Calculated properties

slab of Si(100)-(2×1) with each dimer atom capped by one H and 1.7 caps per nm² subsequently exchanged for Br, recoil ejection of Br from the surface, outermost Br atom with 1 Br-Si bond to the surface, 4.947 eV recoil along the outward surface normal, 1.18 nm² cell, 0 K, single trajectory
functional: r²SCAN molecular dynamics
gain in potential energy (at 16.19 fs): 0.75 eV
gain in potential energy (at 33.79 fs): 1.70 eV
gain in potential energy (at 53.59 fs): 2.62 eV
gain in potential energy (at 77.79 fs): 3.41 eV
gain in potential energy (at 110.79 fs): 3.79 eV

W(100) without adsorbates, one impact of a neutral 25 eV He atom, normally incident, aimed 1.29 Å from one top-layer W atom and 1.64 Å from another, substrate temperature 0 K, depths relative to the highest substrate atom, negative above it
functional: r²SCAN molecular dynamics
remark: one trajectory, not a mean
gain in potential energy (at 12.5 fs): 10.51 eV
gain in potential energy (at 15.2 fs): 13.10 eV
gain in potential energy (at 27.4 fs): 9.73 eV
gain in potential energy (at 37.4 fs): 18.21 eV
gain in potential energy (at 38.9 fs): 10.81 eV
gain in potential energy (at 50 fs): 13.37 eV

Pt(111) without adsorbates, one impact of a neutral 6.8 eV Xe atom, incident angle 30° (0° = normal), undeflected path 1.75 Å from one Pt and 1.50 Å from a second, both in the top layer, sample at 0 K, depths referenced to the topmost host atom, negative outward
functional: r²SCAN molecular dynamics
remark: one trajectory, not a mean
gain in potential energy (at 1.3 fs): -0.06 eV
gain in potential energy (at 24 fs): -0.11 eV
gain in potential energy (at 44.4 fs): -0.12 eV
gain in potential energy (at 64.9 fs): 0.13 eV
gain in potential energy (at 86.4 fs): 1.70 eV
gain in potential energy (at 96.3 fs): 2.56 eV

bare p(2×2)-reconstructed Si0.5Ge0.5(100) surface with buckled dimers, one impact of a neutral 25 eV Ar atom, incident along the normal, aimed at a point 0.1 Å from the middle of the widest gap between the top atoms, on a line that passes 0.51 Å from Ge 2.9 Å below the top and 1.52 Å from Ge 4.3 Å below the top, slab at 0 K, depths below the host's highest atom, negative above it
functional: r²SCAN molecular dynamics
remark: one trajectory, not a mean
gain in potential energy (at 206.6 fs): 11.77 eV
gain in potential energy (at 500.4 fs): 7.60 eV